{"formula": "Mn/Cu(110) (single adatom, 3% biaxial compression)", "xc": "r²SCAN+rVV10", "closest Cu separation at the diffusion saddle point (lowest-barrier hop) [Å]": 2.38, "zTS − z_top(clean) for the lowest-barrier hop [Å]": 1.32, "QTAIM (Bader) charge at the saddle point of the lowest-barrier hop [e]": 0.59, "size of the adatom's Hirshfeld spin moment at the activated state of the easiest hop [μ_B]": 4.69}